[rev-vdW-DF2] Zr_Se in free-standing monolayer 2H-WSe₂: stable charge state at midgap Fermi level = 0.00 e